r2SCAN+rVV10 gives LiYCSe (P21/c) a magnetic moment of 0.00 Bohr magnetons per atom.

r2SCAN+rVV10 gives cubic Cu₃O₄ (No. 223) a magnetic moment of 0.00 Bohr magnetons per atom.

r2SCAN+rVV10 predicts that monoclinic LiBrCl₂ (No. 12) has a magnetic moment of 0.00 Bohr magnetons per atom.

r²SCAN predicts that TiPtSi (F-43m) has a magnetic moment of 0.00 Bohr magnetons per atom.

r2SCAN+rVV10 predicts that monoclinic RbMo₂SbO₈ (No. 13) has a magnetic moment of 0.00 Bohr magnetons per atom.

r²SCAN predicts that Sc2Al2SiC3O2 (P3m1) has a magnetic moment of 0.00 Bohr magnetons per atom.

r²SCAN gives rhombohedral BiInSe₃ (No. 160) a magnetic moment of 0.00 Bohr magnetons per atom.

r²SCAN gives Pt5Ga3 (Cmmm) a magnetic moment of 0.00 Bohr magnetons per atom.

r²SCAN gives orthorhombic La₂MgCu₂ (No. 65) a magnetic moment of 0.00 Bohr magnetons per atom.

GGA-PBE gives orthorhombic ZrNbB₂ (No. 38) a magnetic moment of 0.00 Bohr magnetons per atom.

r2SCAN+rVV10 predicts that orthorhombic K₂TeSe₂ (No. 36) has a magnetic moment of 0.00 Bohr magnetons per atom.

r2SCANh gives monoclinic PbHgP₂Se₆ (No. 4) a magnetic moment of 0.00 Bohr magnetons per atom.

r2SCAN+U predicts that monoclinic Sm₂CoAlO₆ (No. 14) (remark: 4f moments left out) has a magnetic moment of 0.00 Bohr magnetons per atom.

r²SCAN predicts that triclinic Zn₄Si₄Sb₃As₅ (No. 1) has a magnetic moment of 0.00 Bohr magnetons per atom.

r2SCAN+rVV10 predicts that monoclinic Lu₂GeS₄ (No. 12) has a magnetic moment of 0.00 Bohr magnetons per atom.

LDA gives LiInI4 (I-4) a magnetic moment of 0.00 Bohr magnetons per atom.

r²SCAN gives monoclinic HgNb₂O₆ (No. 12) a magnetic moment of 0.00 Bohr magnetons per atom.

r²SCAN gives IrSi3 (P63/mmc) a magnetic moment of 0.00 Bohr magnetons per atom.

GGA-PBE predicts that trigonal LuNiIrB (No. 153) has a magnetic moment of 0.00 Bohr magnetons per atom.

r²SCAN gives orthorhombic HgCrO₄ (No. 63) a magnetic moment of 0.00 Bohr magnetons per atom.

r²SCAN gives orthorhombic Pt₂CuGa (No. 65) a magnetic moment of 0.00 Bohr magnetons per atom.

HSE predicts that ε-GaSe has a magnetic moment of 0.00 Bohr magnetons per atom.

r²SCAN predicts that tetragonal CsPd₂P₂ (No. 123) has a magnetic moment of 0.00 Bohr magnetons per atom.

r2SCAN+rVV10 gives tetragonal TlPb₂Bi (No. 139) a magnetic moment of 0.00 Bohr magnetons per atom.

r2SCAN+rVV10 gives orthorhombic LaAsSe (No. 62) a magnetic moment of 0.00 Bohr magnetons per atom.

r2SCAN+rVV10 predicts that rhombohedral PbSnGe₂Te₄ (No. 160) has a magnetic moment of 0.00 Bohr magnetons per atom.

r²SCAN predicts that tetragonal Cu₂BeSiS₄ (No. 82) has a magnetic moment of 0.00 Bohr magnetons per atom.

r2SCAN+rVV10 gives tetragonal ZnSb₂ (No. 96) a magnetic moment of 0.00 Bohr magnetons per atom.

rev-vdW-DF2 predicts that rhombohedral Hf₂AsS₂ (No. 166) has a magnetic moment of 0.00 Bohr magnetons per atom.

r²SCAN gives Ca2ZnP2 (Ibam) a magnetic moment of 0.00 Bohr magnetons per atom.

r2SCAN+rVV10 predicts that tetragonal RbPtTl₄Se₂ (No. 123) has a magnetic moment of 0.00 Bohr magnetons per atom.

r2SCAN+rVV10 predicts that tetragonal BaAg₂As₄ (No. 139) has a magnetic moment of 0.00 Bohr magnetons per atom.